DFT results

Q: What does r2SCAN+rVV10//rev-vdW-DF2 give for decomposition of adsorbed RuCl2(CO)2 to adsorbed RuCl2(CO) and adsorbed CO on Ru(0001) with 4.9 preadsorbed I atoms per nm² (1.02 nm² surface supercell) (remark: the same calculation in rev-vdW-DF2 missed its lab check on clean surfaces' barriers; the barrier may be too low, as DFT didn't follow the whole path)?
A: The activation energy from the adsorbed reactant is 0.75 eV and the reverse activation energy relative to the separately adsorbed products is 2.02 eV.

Task: estimate the optB88-vdW//rev-vdW-DF2 result for the reaction HCl* → Cl* + H* on Mo(110) precovered with 8.0 Cl per nm² (1.12 nm² cell) (remark: the same calculation in rev-vdW-DF2 missed its lab check on clean surfaces' barriers; the layer rearranges into a higher form than its reference, and a lower one may exist; the saddle is mainly another motion than the bond's breaking).
Answer: activation energy from the adsorbed reactant 0.40 eV and reverse activation energy relative to the separately adsorbed products 1.65 eV